Compound	Case	Theory	Remark	Stable charge state q for E_F anywhere in the Si0.25Ge0.75 band gap [e]
an O vacancy with added 2 F near the interface of SiO2 on relaxed Si0.25Ge0.75(001)	0.0 Å into the amorphous SiO2 from interface 1	r²SCAN	one site in one model; shallow levels aren't counted	0.00